monoclinic hafnia (P2₁/c, No. 14), Sc_Hf-Ti_Hf associate
functional: PBE0
remark: the host may rearrange around Sc_Hf–Ti_Hf(+1)
binding energy (positive if they attract) (Sc_Hf(0) + Ti_Hf(+1) → Sc_Hf–Ti_Hf(+1)): 0.11 eV